Simulation summary

## gas-phase ligand exchange between ZrCl<sub>4</sub> and AlH(CH<sub>3</sub>)<sub>2</sub> to form ZrHCl<sub>3</sub> and Al(CH<sub>3</sub>)<sub>2</sub>Cl
collision-limit rate theory on ωB97M-V//ωB97X-D3(BJ) results
remark: not checked against measurements; no saddle was found, and the real rate may be far lower
log10 of an upper bound on the reaction probability per collision (100 °C, high-pressure limit): -2.4
log10 of an upper bound on the reaction probability per collision (200 °C, high-pressure limit): -1.8
log10 of an upper bound on the reaction probability per collision (300 °C, high-pressure limit): -1.3
log10 of an upper bound on the reaction probability per collision (400 °C, high-pressure limit): -1.0

## gas-phase ligand exchange between AlF<sub>3</sub> and Al(CH<sub>3</sub>)<sub>2</sub>Cl to form AlClF<sub>2</sub> and Al(CH<sub>3</sub>)<sub>2</sub>F
collision-limit rate theory on ωB97M-V//ωB97X-D3(BJ) results
remark: not checked against measurements; no saddle was found, and the real rate may be far lower; the pair may be trapped as a complex
log10 of an upper bound on the reaction probability per collision (100 °C, high-pressure limit): -0.1
log10 of an upper bound on the reaction probability per collision (200 °C, high-pressure limit): -0.1
log10 of an upper bound on the reaction probability per collision (300 °C, high-pressure limit): -0.1
log10 of an upper bound on the reaction probability per collision (400 °C, high-pressure limit): -0.1

## vapor-phase SiCl<sub>2</sub> insertion into a bond of ScCl<sub>3</sub> producing Sc(SiCl<sub>3</sub>)Cl<sub>2</sub>
collision-limit rate theory on ωB97M-V//ωB97X-D3(BJ) results
remark: this method missed its lab check on rates; no saddle was found, and the real rate may be far lower; may be far slower at low pressure
log10 of an upper bound on the reaction probability per collision (400 °C, high-pressure limit): -0.1

## gas-phase protolysis Co(acac)2 + N2H4 → Co(NH2NH)(acac) + Hacac, Hacac: acetylacetone (enol), acac: acetylacetonate
collision-limit rate theory on ωB97M-V//ωB97X-D3(BJ) results
remark: this method missed its lab check on rates; no saddle was found, and the real rate may be far lower; a ground state's spin is unsure
log10 of an upper bound on the reaction probability per collision (100 °C, high-pressure limit): -17.3
log10 of an upper bound on the reaction probability per collision (200 °C, high-pressure limit): -13.1
log10 of an upper bound on the reaction probability per collision (300 °C, high-pressure limit): -10.4
log10 of an upper bound on the reaction probability per collision (400 °C, high-pressure limit): -8.5

## gas-phase ligand exchange between MoO<sub>2</sub>Br<sub>2</sub> and Al(CH<sub>3</sub>)<sub>2</sub>Cl to form MoO<sub>2</sub>BrCl and Al(CH<sub>3</sub>)<sub>2</sub>Br
collision-limit rate theory on ωB97M-V//ωB97X-D3(BJ) results
remark: not checked against measurements; no saddle was found, and the real rate may be far lower
log10 of an upper bound on the reaction probability per collision (100 °C, high-pressure limit): -0.6
log10 of an upper bound on the reaction probability per collision (200 °C, high-pressure limit): -0.5
log10 of an upper bound on the reaction probability per collision (300 °C, high-pressure limit): -0.4
log10 of an upper bound on the reaction probability per collision (400 °C, high-pressure limit): -0.4

## the gas-phase ligand exchange ScBr3 + AlH(CH3)2 → ScHBr2 + Al(CH3)2Br
collision-limit rate theory on ωB97M-V//ωB97X-D3(BJ) results
remark: not checked against measurements; no saddle was found, and the real rate may be far lower; the pair may be trapped as a complex
log10 of an upper bound on the reaction probability per collision (100 °C, high-pressure limit): -5.4
log10 of an upper bound on the reaction probability per collision (200 °C, high-pressure limit): -4.0
log10 of an upper bound on the reaction probability per collision (300 °C, high-pressure limit): -3.1
log10 of an upper bound on the reaction probability per collision (400 °C, high-pressure limit): -2.5

## formation of NiH(tmeda)Cl and AlH<sub>2</sub>Cl from Ni(tmeda)Cl<sub>2</sub> and AlH<sub>3</sub> by gas-phase ligand exchange, tmeda: tetramethylethylenediamine
collision-limit rate theory on ωB97M-V//ωB97X-D3(BJ) results
remark: not checked against measurements; no saddle was found, and the real rate may be far lower; a ground state's spin is unsure; the pair may be trapped as a complex
log10 of an upper bound on the reaction probability per collision (100 °C, high-pressure limit): -0.2
log10 of an upper bound on the reaction probability per collision (200 °C, high-pressure limit): -0.1
log10 of an upper bound on the reaction probability per collision (300 °C, high-pressure limit): -0.1
log10 of an upper bound on the reaction probability per collision (400 °C, high-pressure limit): -0.1